AcH2 [Fm-3m] / isotropic Eliashberg theory in r2SCAN / isotropic Migdal–Eliashberg critical temperature: 0.0 K
L10 PtZn [P4/mmm] / isotropic Eliashberg theory in PBEsol / isotropic Migdal–Eliashberg critical temperature: 0.0 K
Th2CN [R-3m] / isotropic Eliashberg theory in PBEsol / isotropic Migdal–Eliashberg critical temperature: 2.3 K
fluorite-type NbH2 / isotropic Eliashberg theory in r2SCAN / isotropic Migdal–Eliashberg critical temperature: 1.0 K